DFT results

According to DD-r²SCANH with spin-orbit coupling, BaSbO$_2$Cl (space group Cmcm) has an excess of the least direct gap over the band gap by DD-r2SCANH of 0.02 eV.

At the r²SCAN+rVV10 level, LiNaF$_2$ (space group P-4m2) shows an energy of formation of -2.96 eV per atom.

According to r²SCAN, RuReW$_5$Ta$_3$ (space group P4mm) has a share of sunlight that a flat surface absorbs of 38 %, a plasmonic quality −ε1/ε2 at 633 nm of 0.09, a reflectance at 633 nm of 58 %, a transmittance of daylight through a film 10 nm thick of 20 %, a contrast of the reflectance between polarisations at 633 nm of 1 points and a mean ε2 of the transitions between bands from 800 to 2500 nm of 57.7.

According to PBEsol, Cr3Si-type Nb$_3$Sb has a phonon-limited resistivity at 300 K along the best direction of 64.79 μΩ cm, a ratio of the highest to the lowest resistivity by direction of 1.00 and a resistivity at 300 K of a square wire 8 nm wide of 95.1 μΩ cm.

At the PBEsol level, TiCuS$_2$ (space group P6$_3$mc) shows a logarithmic mean energy of the phonons that couple of 14.8 meV, a London penetration depth without defects of 71 nm, a coherence length without defects of 72 nm, a spread of the superconducting gap over the Fermi surface of 70 % and a product of λ and the phonons' mean square energy of 297 meV².

According to r²SCAN, UZnNa$_4$O$_6$ (space group P3$_1$12) has a density of 5.56 g/cm³, an energy above competing phases of 42 meV/atom and a cohesive energy of 4.70 eV/atom.

According to G0W0 from r²SCAN, HfBa$_2$Si$_2$O$_8$ (space group P4bm) has a least direct gap by G0W0 from r2SCAN of 7.08 eV and an excess of the least direct gap over the band gap by G0W0 from r2SCAN of 0.00 eV.

At the r²SCAN level, Li$_2$N (space group Fm-3m) shows a calculated band gap of 0.00 eV.